Calculated properties

[PBEsol] Al2 N1 O1 Sc6 (Fm-3m): bulk modulus B_0 = 113 GPa
[r²SCAN0] brookite (titania): theoretical bandgap energy = 4.97 eV [experiment: band gap = 3.0 eV (brookite)]
[PET-OMAD-S (machine-learned potential)] Al1 As1 Ga2 N2 (Cm): atomic volume = 14.0 Å³/atom
[r2SCAN] Cu2 S1 Sn1 Te2 (Cmc21): highest Gamma-point phonon wavenumber of the calculated cell = 272.7 cm-1
[PBEsol] Ta3AlC2 MAX phase, at 8 GPa: lowest zone-centre optic mode frequency (negative when imaginary) = 52.88 cm-1
[MS-B86bl] BeO (P42/mnm): theoretical minimum vertical band gap = 7.577 eV [experiment: BeO (P63mc): band gap = 10.6 eV]
[PBEsol] As1 Mg1 P1 Sn1 (I212121) (remark: doubtful): ε_s = 13.2
[LDA] magnesium cadmium zinc sulfide (Mg2Cd3ZnS6) (C222) (remark: doubtful: it includes the strain energy of another functional's geometry): enthalpy of formation = -0.98 eV per atom
[PBEsol] lithium silver tantalum selenide (LiAgTa2Se6) (R3): Debye temperature (elastic) = 191.4 K
[r²SCAN+D3(BJ)] Br2 Cl6 I3 Sb1 (P-1), at 6 GPa: atomic volume = 25.4 Å³/atom
[r2SCAN] intermetallic TaNb5Ir2 (I4/mmm): C33 = 333.1 GPa, C44 = 66.87 GPa, VRH Poisson's ratio = 0.420, isotropic aggregate V_P = 4.673 km s⁻¹, polycrystalline transverse sound velocity = 1.732 km s⁻¹, Debye temperature (elastic) = 227.4 K
[B3PW91] KMgTlF4 (I4mm): theoretical bandgap energy = 5.57 eV